Calculated properties

PBEsol run on ZnCaO2 (Cmcm) (remark: without LO-TO splitting) finished: maximum zone-center phonon frequency (no LO-TO splitting) = 625 cm-1
vdW-DF3-opt1 run on SrBa2Br6 (P-62m) (remark: without LO-TO splitting) finished: maximum zone-center phonon frequency (no LO-TO splitting) = 148 cm-1
HSE06 run on Y2SnSe4 (C2/m) (remark: without LO-TO splitting) finished: maximum zone-center phonon frequency (no LO-TO splitting) = 207 cm-1
PBEsol run on K5H4F (R-3m) (remark: without LO-TO splitting) finished: maximum zone-center phonon frequency (no LO-TO splitting) = 788 cm-1
r²SCAN run on CuRhTe4 (P2/m), under uniaxial strain of +0.8% in the [100] direction (remark: without LO-TO splitting) finished: maximum zone-center phonon frequency (no LO-TO splitting) = 226 cm-1
HSE06 run on Al6PdCa (P4/mmm), biaxial ε∥ = -1.6%, (001) plane (remark: without LO-TO splitting) finished: maximum zone-center phonon frequency (no LO-TO splitting) = 408 cm-1
HISS run on TiRuHfSi2 (I-4m2) (remark: without LO-TO splitting) finished: maximum zone-center phonon frequency (no LO-TO splitting) = 554 cm-1
r²SCAN run on NiLaGe (I4_1md) (remark: without LO-TO splitting) finished: maximum zone-center phonon frequency (no LO-TO splitting) = 232 cm-1
SevenNet-0 (machine-learned potential) run on CdZn2In2O6 (R3m), -1.5% biaxial strain in the (11-20) plane (remark: without LO-TO splitting) finished: maximum zone-center phonon frequency (no LO-TO splitting) = 624 cm-1
HSE06 run on TiTa2Si3C6 (P3m1) (remark: without LO-TO splitting) finished: maximum zone-center phonon frequency (no LO-TO splitting) = 799 cm-1
r²SCAN run on NbTi3Sb2P2 (P3m1) (remark: without LO-TO splitting) finished: maximum zone-center phonon frequency (no LO-TO splitting) = 413 cm-1
PBEsol run on SnHgSr (P6_3mc), under uniaxial strain of -2% in the [0001] direction (remark: without LO-TO splitting) finished: maximum zone-center phonon frequency (no LO-TO splitting) = 143 cm-1
r²SCAN run on In3AlAs2Sb2 (P3m1), at 6 GPa (remark: without LO-TO splitting) finished: maximum zone-center phonon frequency (no LO-TO splitting) = 369 cm-1
HSE06 run on AuNiO2 (P63/mmc) (remark: without LO-TO splitting) finished: maximum zone-center phonon frequency (no LO-TO splitting) = 609 cm-1
PBEsol run on Al3Ru4W (I4/mmm), under uniaxial strain of -0.75% in the [100] direction (remark: without LO-TO splitting) finished: maximum zone-center phonon frequency (no LO-TO splitting) = 374 cm-1
HSE06 run on Cu2Ga2SeTe3 (C2), -2.4% biaxial strain in the (001) plane (remark: without LO-TO splitting) finished: maximum zone-center phonon frequency (no LO-TO splitting) = 238 cm-1
vdW-DF3-opt1 run on SnTe3 (P4/mmm) (remark: without LO-TO splitting) finished: maximum zone-center phonon frequency (no LO-TO splitting) = 147 cm-1
r²SCAN run on KSeO2Cl (P2_1/m) (remark: without LO-TO splitting) finished: maximum zone-center phonon frequency (no LO-TO splitting) = 912 cm-1
SevenNet-0 (machine-learned potential) run on ZnSc2GeO6 (R3) (remark: without LO-TO splitting) finished: maximum zone-center phonon frequency (no LO-TO splitting) = 636 cm-1
MACE-MPA-0 (machine-learned potential) run on Sc2S2Te (Immm) (remark: without LO-TO splitting) finished: maximum zone-center phonon frequency (no LO-TO splitting) = 275 cm-1
r²SCAN run on WMnBaO6 (P312), under uniaxial strain of -1% in the [11-20] direction (remark: without LO-TO splitting) finished: maximum zone-center phonon frequency (no LO-TO splitting) = 803 cm-1
PET-MAD-S 1.6 (machine-learned potential) run on In2Ga3As4Sb (Imm2) (remark: without LO-TO splitting) finished: maximum zone-center phonon frequency (no LO-TO splitting) = 257 cm-1
PBEsol run on BeCd3Se4 (R3m) (remark: without LO-TO splitting) finished: maximum zone-center phonon frequency (no LO-TO splitting) = 520 cm-1
r²SCAN run on Ga2Al3PBi4 (R3m), at the lattice parameters of Ga2Al3PSb4 (remark: without LO-TO splitting) finished: maximum zone-center phonon frequency (no LO-TO splitting) = 441 cm-1
r²SCAN run on InAlN2 (Pmm2) (remark: without LO-TO splitting) finished: maximum zone-center phonon frequency (no LO-TO splitting) = 758 cm-1
r²SCAN run on BiLiCa (I4/mmm) (remark: without LO-TO splitting) finished: maximum zone-center phonon frequency (no LO-TO splitting) = 290 cm-1
r2SCAN+D3(BJ) run on Pt2HfS6 (C2/m) (remark: without LO-TO splitting) finished: maximum zone-center phonon frequency (no LO-TO splitting) = 354 cm-1
PBEsol run on VTaC2 (Pmmn) (remark: without LO-TO splitting) finished: maximum zone-center phonon frequency (no LO-TO splitting) = 690 cm-1
PBEsol run on Cd4SSeTe2 (P3m1) (remark: without LO-TO splitting) finished: maximum zone-center phonon frequency (no LO-TO splitting) = 266 cm-1
r²SCAN run on Co2Sc3Hf (Fmm2) (remark: without LO-TO splitting) finished: maximum zone-center phonon frequency (no LO-TO splitting) = 237 cm-1
HSE06+D3 run on Bi2OS2 (P4/nmm), -3% biaxial strain in the (110) plane (remark: without LO-TO splitting) finished: maximum zone-center phonon frequency (no LO-TO splitting) = 511 cm-1
SevenNet-0+D3(BJ) (machine-learned potential) run on ScRbSbH (P3m1) (remark: without LO-TO splitting) finished: maximum zone-center phonon frequency (no LO-TO splitting) = 1130 cm-1